CaMg (Pm-3m, cubic); r²SCAN; net magnetization 0.00 μB/atom